{"formula": "lanthanum substitution for cobalt at the seven-fold CoSi2(001)/Si(001) interface", "case": "0.84×10¹⁴ cm⁻²", "xc": "DFT (r2SCAN)", "remark": "another sort of site lies lower; an idealized interface; this method failed its lab check", "ΔφBn, doped minus clean interface [eV]": -0.22}
{"formula": "substitutional Ge on the Si site at the C49-TiSi2(010)/Si(001) interface", "case": "1.69×10¹⁴ cm⁻²", "xc": "hybrid DFT (HSE06)", "remark": "an idealized interface; the same calculation in r2SCAN failed its lab check", "ΔφBn, doped minus clean interface [eV]": 0.01}
{"formula": "P-for-Si substitution at the Al/Si interface, Al(001) on Si(001)", "case": "1.69×10¹⁴ cm⁻²", "xc": "hybrid DFT (HSE06)", "remark": "a lone dopant may differ; an idealized interface; the same calculation in r2SCAN failed its lab check", "ΔφBn, doped minus clean interface [eV]": -0.15}
{"formula": "Pt(001) contact on GaAs(001) with As replaced by S at the interface", "case": "0.78×10¹⁴ cm⁻²", "xc": "DFT (r2SCAN)", "remark": "an idealized interface; this method failed its lab check on Si and Ge", "ΔφBn, doped minus clean interface [eV]": -0.04}
{"formula": "O substituting for N at the TiN(111)/GaN(10-10) interface", "case": "3.03×10¹⁴ cm⁻²", "xc": "hybrid DFT (HSE06)", "remark": "a lone dopant may differ; an idealized interface; the same calculation in r2SCAN failed its lab check on Si and Ge", "ΔφBn, doped minus clean interface [eV]": -0.08}
{"formula": "Al substituting for Ge or Si at the CoSi2(001)/Si0.5Ge0.5(001) interface", "case": "1.62×10¹⁴ cm⁻²", "xc": "hybrid DFT (HSE06)", "remark": "an idealized interface; the same calculation in r2SCAN failed its lab check", "ΔφBn, doped minus clean interface [eV]": 0.18}
{"formula": "Pt/GaN junction, Pt(311) on GaN(10-10), with Zn_Ga at the interface", "case": "2.02×10¹⁴ cm⁻²", "xc": "DFT (r2SCAN)", "remark": "an idealized interface; this method failed its lab check on Si and Ge", "ΔφBn, doped minus clean interface [eV]": 0.22}
{"formula": "C_Si substitutional impurity at the TiN(001)∥Si(001) interface", "case": "1.35×10¹⁴ cm⁻²", "xc": "hybrid DFT (HSE06)", "remark": "a coarse k-mesh; an idealized interface; the same calculation in r2SCAN failed its lab check", "ΔφBn, doped minus clean interface [eV]": -0.18}
{"formula": "oxygen in an interstitial site at the interface of a CoSi2(111) film on Si(111) with type-B orientation", "case": "0.65×10¹⁴ cm⁻²", "xc": "DFT (r2SCAN)", "remark": "an idealized interface; this method failed its lab check", "ΔφBn, doped minus clean interface [eV]": 0.00}
{"formula": "Al-doped TiN(111)/4H-SiC(0001) interface (Al on Si site)", "case": "3.05×10¹⁴ cm⁻²", "xc": "hybrid DFT (HSE06)", "remark": "the Fermi level reaches a band edge; an idealized interface; the same calculation in r2SCAN failed its lab check on Si and Ge", "ΔφBn, doped minus clean interface [eV]": 1.35}
{"formula": "interstitial O at the NiSi(212)/Si(001) interface", "case": "1.69×10¹⁴ cm⁻²", "xc": "DFT (r2SCAN)", "remark": "another sort of site lies lower; an idealized interface; this method failed its lab check", "ΔφBn, doped minus clean interface [eV]": -0.04}
{"formula": "Si impurity at the Ga site of the NiAl(001)/GaAs(001) heterointerface", "case": "1.56×10¹⁴ cm⁻²", "xc": "DFT (r2SCAN)", "remark": "a lone dopant may differ; an idealized interface; this method failed its lab check on Si and Ge", "ΔφBn, doped minus clean interface [eV]": -0.40}